Computed values

Crystal & Functional & Remark & Result \\
\hline
tetragonal MgF$_2$ (101) on monoclinic Te$_2$O$_5$ (001) & r2SCAN+rVV10 & - & ideal work of separation (W$_{sep}$) 0.977 J/m2; minimum distance across the interface d$_{min}$ 2.01 Å; dipole-induced potential shift at the interface -0.00513 eV \\
Pm-3m FeCo(110) on Fm-3m SrF2(111), fit 2 & r2SCAN+rVV10 & this method failed a lab check: work of separation & ideal work of separation (W$_{sep}$) 0.555 J/m2 \\
hexagonal Hf (10-10) on cubic TmTl (111), coincidence cell 3 & r2SCAN+rVV10 & - & ideal work of separation (W$_{sep}$) 2.58 J/m2; minimum distance across the interface d$_{min}$ 2.96 Å; work function difference (Hf minus TmTl) 1.01 eV \\
tetragonal Mo$_2$N (001) on monoclinic HfTe$_3$ (001) & r2SCAN+rVV10 & - & ideal work of separation (W$_{sep}$) 1.61 J/m2; minimum distance across the interface d$_{min}$ 2.80 Å; work function difference (Mo$_2$N minus HfTe$_3$) -1.09 eV \\